{"formula": "rhombohedral MgZnSeTe", "sg": "#160", "case": "substitutional As on the Se site (As_Se), site fraction 1/7", "xc": "DFT (r2SCAN)", "energy of substitution [eV]": 2.7}
{"formula": "tetragonal KNaLaNbO5", "sg": "#129", "case": "substitutional Mo on the Nb site (Mo_Nb), site fraction 1/4", "xc": "DFT (r2SCAN)", "energy of substitution [eV]": 3.1}
{"formula": "tetragonal CdAs2", "sg": "#98", "case": "substitutional Mg on the Cd site (Mg_Cd), site fraction 1/8", "xc": "BLYP", "remark": "doubtful: it includes the strain energy of another functional's geometry", "energy of substitution [eV]": -1.0}
{"formula": "C15 NbCr2", "sg": "Fd-3m", "case": "Sc substituting for Nb, 1 in 8", "xc": "DFT-PBEsol", "energy of substitution [eV]": 0.1}